Simulation summary

formula, case, method, remark, quadrupole coupling C_Q of ⁶⁷Zn [MHz]
a-InGaZnO4 (cooling rate 3 K/ps), "Zn atom (bonded to 4 O at 1.94 to 1.99 Å), pristine structure from quench run 1", HSE06 on r2SCAN geometries, such values missed their lab check; a learned potential made the glass, -21.1